First-principles data

Calculations on MnO₂ (I4/m) with a study of an altermagnet's splitting in HSE06 (with r2SCAN's k-mesh correction) (remark: from a coarse k-mesh) yield a mean altermagnetic splitting in HSE06 of 0.086 eV.
Calculations on La₂Cr₂B₃ (C2/m) with DFT-r2SCAN (remark: the magnetic order is undecided) yield a largest atomic moment of 0.52 μB, a magnetisation of 0.03 T, a size of the spin polarisation at Fermi level of 4 % and a lead of parallel spins over the best other order of 3 meV per magnetic atom.
Calculations on a (011)-oriented Fr₄Sr₃CaBi₄ surface (Pm) with r2SCAN+rVV10 yield a surface energy of 0.4 J/m².
Calculations on InAlNbSe₅ (P1) with r2SCAN+rVV10 yield a density of 5.21 g/cm³, an energy above competing phases of 56 meV/atom and a cohesive energy of 4.19 eV/atom.
Calculations on Ca₃Ti₂VN₆ (P2₁/m) (double counting: fixed, bands: pbesol, kelvin: 600) with PBEsol+DMFT at 600 K with a fixed double counting yield a magnetic ions' share of the states at the poorer edge of the gap by DMFT, taken as 0 if there is no gap or a wide band sets it of 0.00 %.
Calculations on YScO₃ (R3c) with diffusion Monte Carlo on cohesion (with LDA's fixed nodes) yield a cohesive energy by diffusion Monte Carlo of 7.11 eV per atom.
Calculations on Au₂RuSe₂ (P1) (spin-restricted) with r2SCAN+rVV10 yield a calculated band gap of 0.0 eV.
With DFT-r2SCAN, we obtain for Nb₁₂CrGa₅C₆ (P6̄2m) a formation energy of -0.5 eV per atom.
With DFT-r2SCAN, we obtain for AgGaS₂ (P6₃/mmc) a net magnetic moment of 0.0 μB per atom.
With r2SCAN+U, we obtain for Al₂VO₄ (P3̄m1) a shear modulus of 110 GPa and a Young's modulus of 280 GPa.
Calculations on rutile CrO₂ with DFT-r2SCAN yield a shear modulus of 125 GPa and a Young's modulus of 321 GPa.
With PBEsol+DMFT at 600 K with U = 5.1 eV and a fixed double counting, we obtain for Ti₃Si (I4̄) (u: 5.1, double counting: fixed, bands: pbesol, kelvin: 600) a magnetic ions' share of the states at the poorer edge of the gap by DMFT, taken as 0 if there is no gap or a wide band sets it of 0.00 %.
Calculations on Fe21Ti9O40 (P1) with r2SCAN+U yield a volume of 11 Å³ per atom.
With r2SCAN+U, we obtain for Ca3Fe2(SeO3)6 (R-3c) a bulk modulus of 57 GPa.
Calculations on TiNi6Si (Fm-3m) with DFT-r2SCAN yield a net magnetic moment of 0.0 μB per atom.
With DFT-r2SCAN, we obtain for SrCuScF6 (P-1) a formation energy of -3.5 eV per atom.